Simulation summary

With r2SCAN, we obtain for interstitial H next to a vacancy of Ta in TaSi2 [P6222] (remark: not checked against measurements) a formation energy relative to that of H's most stable site (extreme Ta-rich limit, where a native defect costs no energy) of 3.73 eV, a formation energy relative to that of H's most stable site (extreme Si-rich limit, where a native defect costs no energy) of 0.00 eV and a formation energy relative to that of H's most stable site (chemical potentials midway between their two extremes) of 1.52 eV.
With r2SCAN, we obtain for an O atom (bonded to 2 Ga and 1 Zn; to 1 Ga and 2 Zn without the defect; 1.81 Å from the defect) at an O vacancy with one H 2.8 Å away (charge -1; as H on metal; the missing O was bonded to 2 Ga and 1 Zn; the metals nearest to the vacant site are Ga at 1.5 Å, Zn at 1.9 Å, Ga at 2.1 Å, Zn at 3.3 Å and Ga at 3.4 Å) in amorphous Ga-Zn mixed oxide with a molar Ga-to-Zn ratio of 1:1 (remark: such values missed their lab check; a learned potential made the glass; metals trap two of the electrons) a quadrupole coupling C_Q of ¹⁷O of 4.50 MHz and a field-gradient asymmetry η of 0.23.
Calculations on a surface In atom (bonded to 3 P, and to O of the adsorbate; 0.3 Å below the adsorbate-free surface's top heavy atom) beside reacted RuO4 (split into O3Ru (on In and P) and O (on In and P)) on bare InP(110) (coverage 0.68 per nm²) with HSE06 ΔSCF on r2SCAN+rVV10 geometries (remark: its lab check passed, but had no case like this; its calibration, in a metal, may not carry over; other products may be lower) yield a core-level In 3d5/2 binding energy (from the vacuum level of the adsorbate-free surface, calibrated to one measured line) of 449.04 eV.
With r2SCAN, we obtain for a nearest-neighbor V$_{O}$–B$_{Mg}$ pair in cubic magnesium oxide [Fm-3m, No. 225] (charge 0, Cs symmetry, local vibrational mode: the highest of 2) (remark: its lab check passed, but had no case like this) a harmonic wavenumber of 771 cm-1 and a harmonic wavenumber (¹⁰B in place of ¹¹B at the defect's B) of 791 cm-1.
With rev-vdW-DF2, we obtain for the band of the Mo-O stretch of O bonded to Mo (one mode per cell) at the reacting site after the step MoO2Cl2 → MoO2Cl* + Cl* on bare TiO$_{2}$(101) (anatase) (cell area 1.2 nm²) (remark: the product may have lower forms) a mean length of the stretching bonds of 1.680 Å.
Calculations on an O atom (bonded to 2 Zr at 2.02 to 2.15 Å and 1 Hf at 2.29 Å; 2.1 Å from the defect's centre; 4.0 Å into the orthorhombic Hf0.5Zr0.5O2 from the electrode's outer plane that the polarization points towards) at an O vacancy (2.0 Å into the orthorhombic Hf0.5Zr0.5O2 from the electrode's outer plane that the polarization points towards) in a stack of orthorhombic Hf0.5Zr0.5O2 between W(001) electrodes with LAK ΔSCF on r2SCAN geometries (remark: atoms' shifts narrowly missed their lab check; one small model of the interface; the shift's zero is unsure by a few tenths of an eV) yield a core-level O 1s binding-energy shift (relative to the mean line 3 to 5.5 Å from the metal in the orthorhombic Hf0.5Zr0.5O2 without the defect) of -0.44 eV.
Calculations on the breaking of the Si–N bond of SiF$_{2}$-NH by a water molecule with the aid of H$_{3}$PO$_{4}$ in aqueous medium (silicon nitride modeled as the ring cluster SiF$_{2}$NH(SiH$_{2}$NH)) (associative pathway, 3 additional explicit waters, etchant concentration 1 mol/L) with r2SCAN-D4/SMD//B3LYP-D4 (remark: this method missed its lab check) yield a Gibbs energy of the product complex relative to the separated reactants (25 °C) of -115.4 kJ/mol.
Calculations on an I atom (bonded to 4 Cu of the surface; one of 2 alike) of reacted SiH2I2 (split into SiH2 (on Cu) and 2 × I (on Cu)) on adsorbate-free Cu(100) (adsorbed at an areal density of 0.99/nm²) with RPBE ΔSCF on r2SCAN+rVV10 geometries (remark: not checked against measurements; other products may be lower) yield a core-level I 3d5/2 binding-energy shift (relative to I bonded to Si in gaseous SiH2I2, after adding the adsorbate-free surface's work function) of -2.55 eV.